Simulation summary

Calculations on cleavage through a sheet of Hf on Al sites in the (111) plane of aluminum (Al) in Fm-3m (3.63 Hf per nm² or 1 per 4 primitive cells of the plane, neutral cell, cut between atomic planes 2.30 Å apart) with PBEsol on rescaled r2SCAN geometries (remark: not checked against measurements) yield a change in unrelaxed cleavage energy per Hf atom with respect to the pristine crystal of 0.54 eV, a maximum traction under rigid separation (estimated at the r2SCAN peak-traction opening) of 14.3 GPa and a relative change in maximum cleavage stress with respect to the pristine crystal, estimated at the separation where the r²SCAN traction peaks of 17.8 %.